DFT results

[r²SCAN+D3(BJ)] Ga2Sb2Te5Se (Cm): mean Sb-site bond distance (CN = 6) = 3.051 Å
[r2SCAN] Ag5Ba2SSbSe5 (Cm): mean Sb-site bond distance (CN = 6) = 2.896 Å